When a C atom (in C4H12NSi; bonded to 3 H and Si; one of 2 alike) of the adsorbed product of the step O-H* + SiMe2(NMe2)2 → O-SiMe2(NMe2)* + HNMe2 on SiO2 (amorphous, 4.1 surface OH per nm²) (at a coverage of 0.69/nm²) is calculated with HSE06 ΔSCF on r²SCAN+rVV10 geometries (remark: its lab check passed, but had no case like this; one small patch, and a learned potential made the glass; the surface is metastable, as it has a lower form; the product may have lower forms), the BE(C 1s) relative to E_vac of the surface prior to adsorption (single-line experimental calibration) is 290.01 eV. We ran RPBE ΔSCF on r²SCAN+rVV10 geometries on a C atom (in C5H7CuO2; bonded to 3 H and C; C-C 1.51 Å) of the adsorbed product of the step Cu(acac)2 → Cu(acac)* + acac* on pristine Ru(0001) (at a coverage of 0.99/nm²) (remark: its lab check passed, but had no case like this; the product may have lower forms) and found that its C 1s core-electron binding energy (CEBE) from E_F on a scale anchored to one measured line is 284.81 eV. We ran PBEsol ΔSCF on r²SCAN+rVV10 geometries on a C atom (bonded to 3 H and O; one of 3 alike) of gaseous trimethoxy(phenyl)silane (SiPh(OMe)3) (molecule in vacuo) and found that its C 1s binding energy (referenced to the vacuum level, calibrated to one measured line) is 292.07 eV and its C 1s core-level shift with respect to C bound to 4 H atoms in gaseous CH4 is 1.23 eV. We ran r²SCAN ΔSCF on r²SCAN+rVV10 geometries on a C atom (in C6H10; bonded to 3 H and C; one of 2 alike) of reacted 3-hexyne (turned into C6H10Cl (with Cl from the slab, on Si)) on 2×1-reconstructed Si(100) slab with both atoms of every dimer singly Cl-terminated (at a coverage of 0.85/nm²) (remark: other products may be lower) and found that its BE(C 1s) relative to E_vac of the surface prior to adsorption (single-line experimental calibration) is 289.88 eV.